First-principles data

## Cs$_2$GeI$_4$ [I4/mmm]
r2SCAN+rVV10 results
nearest neighbours (Ge–I): 2.91 Å
nearest neighbours (Cs–I): 3.79 Å

## Hf$_4$Ru$_5$Y [P4/mmm]
r2SCAN results
nearest neighbours (Hf–Ru): 2.74 Å
nearest neighbours (Y–Ru): 2.96 Å

## Sr2PtScO6 [Fm-3m]
r2SCAN results
nearest neighbours (Pt–O): 1.96 Å
nearest neighbours (Sc–O): 2.04 Å
nearest neighbours (Sr–O): 2.83 Å

## Cl$_8$NpPbTl$_2$ [P2/m]
r2SCAN+rVV10 results
nearest neighbours (Np–Cl): 2.57 Å
nearest neighbours (Pb–Cl): 2.82 Å
nearest neighbours (Tl–Cl): 2.99 Å

## BrH$_2$I$_3$K$_6$ [C2/m]
r2SCAN+rVV10 results
nearest neighbours (K–H): 3.04 Å
nearest neighbours (K–Br): 3.24 Å
nearest neighbours (K–I): 3.36 Å

## K$_5$PaS$_5$ [C2/m]
r2SCAN+rVV10 results
nearest neighbours (Pa–S): 2.61 Å
nearest neighbours (K–S): 2.99 Å

## CrPd9Zn2 [P4/mmm]
r2SCAN results
nearest neighbours (Pd–Zn): 2.72 Å
nearest neighbours (Pd–Pd): 2.73 Å
nearest neighbours (Cr–Pd): 2.74 Å

## CrF$_6$K [R-3]
r2SCAN+U results
nearest neighbours (Cr–F): 1.77 Å
nearest neighbours (K–F): 2.82 Å